First-principles data

We ran ωB97M-V//r²SCAN+rVV10 on acetylacetone (enol) adsorbed on amorphous TiO2 with 4.1 OH per 100 Å² of surface (surface cell area 1.46 nm²) (remark: not checked against measurements; one patch of a glass that a learned potential made) and found that its molecular E_ads, negative for exothermic adsorption is -1.22 eV.
When dicarbonyl(methylcyclopentadienyl)(nitrosyl)molybdenum adsorbed on β-Si3N4(0001) surface terminated with 6.0 OH nm⁻² and 6.0 NH nm⁻² (surface cell area 1.50 nm²) is calculated with HSE06-D3(BJ)//r²SCAN+rVV10 (remark: not checked against measurements; the slab has a lower form), the molecular E_ads, negative for exothermic adsorption is -0.82 eV.
We ran r²SCAN+rVV10 on methoxytrimethylsilane adsorbed on methylated amorphous SiO2 as a model for SiOCH, with 2.8 Si–CH3 nm⁻² and 1.4 OH nm⁻² (surface cell area 1.45 nm²) (remark: not checked against measurements; one patch of a glass that a learned potential made; the slab may have a lower form) and found that its molecular E_ads, negative for exothermic adsorption is -0.88 eV.
We ran ωB97M-V//r²SCAN+rVV10 on MoOCl4 adsorbed on amorphous HfO2 with 6.7 OH per 100 Å² of surface (surface cell area 1.19 nm²) (remark: not checked against measurements; includes a rearrangement of the surface; one patch of a glass that a learned potential made) and found that its molecular E_ads, negative for exothermic adsorption is -2.19 eV.
When tetrakis(dimethylamido)molybdenum adsorbed on a full inhibitor layer of acetylacetone (enol) (bound by Hacac → C5H7O2* + ½ H2; 3.4 per nm²) on bare (100) face of TiN (surface cell area 1.78 nm²) is calculated with r²SCAN+rVV10 (remark: not checked against measurements; its electronic state is in doubt), the molecular E_ads, negative for exothermic adsorption is -0.56 eV.
We ran optB88-vdW//r²SCAN+rVV10 on tricarbonyl(cycloheptatriene)molybdenum adsorbed on a full inhibitor layer of pyridine (bound by pyridine → C5H4N* + ½ H2; 4.6 per nm²) on bare Mo(110) (1.54 nm² cell) (remark: not checked against measurements) and found that its molecular E_ads, negative for exothermic adsorption is -0.73 eV.
When HfI4 adsorbed on a full inhibitor layer of ethanol (bound by EtOH → C2H5O* + ½ H2; 6.7 per nm²) on clean W(110) (surface cell area 1.48 nm²) is calculated with rev-vdW-DF2//r²SCAN+rVV10 (remark: not checked against measurements), the molecular E_ads, negative for exothermic adsorption is -0.54 eV.
We ran RPBE//r²SCAN+rVV10 on tetraisopropoxohafnium adsorbed on clean Ru(0001) (surface cell area 1.57 nm²) (remark: not checked against measurements) and found that its molecular E_ads, negative for exothermic adsorption is 0.97 eV.
When Si2H6 adsorbed on clean p(2×2)-reconstructed Si(100) surface with asymmetric dimers (surface cell area 1.18 nm²) is calculated with HSE06-D3(BJ)//r²SCAN+rVV10 (remark: not checked against measurements), the molecular E_ads, negative for exothermic adsorption is -0.84 eV.
We ran rev-vdW-DF2//r²SCAN+rVV10 on bis(cyclopentadienyl)dihydridomolybdenum adsorbed on a full inhibitor layer of bis(dimethylamino)dimethylsilane (bound by SiMe2(NMe2)2 + H* → SiC4H12N* + C2H7N; 1.8 per nm²), less one molecule per cell, on amorphous Al2O3 with 7.2 OH per 100 Å² of surface (surface cell area 1.11 nm²) (remark: not checked against measurements; one patch of a glass that a learned potential made; the slab has a lower form) and found that its molecular E_ads, negative for exothermic adsorption is -1.02 eV.
We ran r²SCAN+rVV10 on tetrakis(dimethylamido)titanium adsorbed on Cu2O(100) with 5.6 bridging OH/nm² (model of native copper oxide) (surface cell area 1.43 nm²) (remark: not checked against measurements) and found that its molecular E_ads, negative for exothermic adsorption is -1.15 eV.
We ran ωB97M-V//r²SCAN+rVV10 on H2 adsorbed on a full inhibitor layer of butanethiol (bound by BuSH + OH* → C4H9S* + H2O; 3.0 per nm²) on hydroxylated monoclinic ZrO2(-111), with 4.5 bridging OH per nm² (1.33 nm² cell) (remark: r2SCAN+rVV10 missed its lab check on layers' densities and losses; the reference surface relaxed to a lower form) and found that its molecular E_ads, negative for exothermic adsorption is -0.13 eV.
When H2 adsorbed on (0001) face of AlN with NH2 on three quarters of the surface aluminum atoms and NH3 on the remainder, after MoOCl4 converts one N-H* site to N-MoOCl3* with loss of HCl (surface cell area 1.00 nm²) is calculated with ωB97M-V//r²SCAN+rVV10 (remark: not checked against measurements; the polar slab has an unscreened field; the precursor's own reaction is doubtful; the reference surface relaxed to a lower form), the molecular E_ads, negative for exothermic adsorption is -0.12 eV.
When bis(ethylcyclopentadienyl)ruthenium adsorbed on a full inhibitor layer of ethanol (bound by EtOH + OH* → C2H5O* + H2O; 4.7 per nm²), less one molecule per cell, on amorphous Ta2O5 with 4.7 OH per 100 Å² of surface (surface cell area 1.27 nm²) is calculated with rev-vdW-DF2//r²SCAN+rVV10 (remark: not checked against measurements; one patch of a glass that a learned potential made; the slab has a lower form), the molecular E_ads, negative for exothermic adsorption is -0.71 eV.
We ran optB88-vdW//r²SCAN+rVV10 on bis(ethylcyclopentadienyl)ruthenium adsorbed on a full inhibitor layer of acetic acid (bound by AcOH → C2H3O2* + ½ H2; 6.8 per nm²), less one molecule per cell, on clean Co(0001) (surface cell area 1.47 nm²) (remark: not checked against measurements) and found that its molecular E_ads, negative for exothermic adsorption is -1.10 eV.
We ran rev-vdW-DF2//r²SCAN+rVV10 on RuO4 adsorbed on a full inhibitor layer of iodoethane (bound by EtI → C2H5* + I*; 2.7 per nm²), less one molecule per cell, on clean Cu(111) (surface cell area 1.48 nm²) (remark: not checked against measurements) and found that its molecular E_ads, negative for exothermic adsorption is -2.74 eV.